Computed values

Crystal  Symmetry  Method  Remark  Formation energy per atom [eV/atom]
MgScPdSn  F-43m  BLYP  -  -0.59
Zn<sub>2</sub>SnGeBi<sub>4</sub>  I-4  optB86b-vdW  doubtful: it includes the strain energy of another functional's geometry  0.14